First-principles data

orthorhombic PbCoGdSi2 in Aem2, #39, at 2.5 GPa | HSE06 | V/N: 18 A^3/atom
hexagonal HgKNO3Cl2 in P63/mmc, #194 | r2SCAN | V/N: 20 A^3/atom
trigonal W4NbSi3C8 in P3m1, #156 | r2SCAN | V/N: 12 A^3/atom
orthorhombic Mo6NbTa5 in Immm, #71 | MACE-MPA-0 (machine-learned potential) | V/N: 17 A^3/atom